{"compound": "GeCN2O", "space_group": "Cc", "method": "PBE+D3(BJ)", "energy of formation [eV/atom]": -0.19}
{"compound": "W3Mo2N5", "space_group": "P-6m2", "system": "neutral Mo vacancy, 40-atom cell, from the pure elements", "method": "PBE", "remark": "doubtful: it includes the strain energy of another functional's geometry", "defect formation energy [eV]": -1.05}
{"compound": "Ni₂LaSiGe", "space_group": "I4mm", "method": "LDA", "density of states within about 0.2 eV of the Fermi level [states/eV per atom]": 0.783}
{"compound": "(110) rutile-type rhodium(IV) oxide surface", "system": "9.5 Å film", "method": "r2SCAN", "density of states within about 0.2 eV of the Fermi level [states/eV per atom]": 0.758}
{"compound": "AlIn₄P₃Sb₂", "space_group": "Cm", "system": "neutral vacancy on the P sublattice (site 2 of 3), 30-atom cell", "method": "PBEsol", "theoretical gap between filled and empty levels [eV]": 0.000}
{"compound": "NbTa₃S₇Se", "space_group": "P3m1", "system": "Se-site Cl, 1 in 4", "method": "PBE+D3(BJ)", "density of states within about 0.4 eV of the Fermi level [states/eV per atom]": 0.598}
{"compound": "CrTiHfN3", "space_group": "Imm2", "system": "(010) surface, 8.6 Å film", "method": "r2SCAN", "mean distance to the nearest neighbour [Å]": 2.089, "distance between the film's outermost nuclei [Å]": 6.653, "shortest distance between two atoms [Å]": 2.008}
{"compound": "(0001) LiHg₃ surface", "space_group": "P6₃/mmc", "system": "7.2 Å film", "method": "r2SCAN", "remark": "doubtful", "density of states within about 0.2 eV of the Fermi level [states/eV per atom]": 0.588}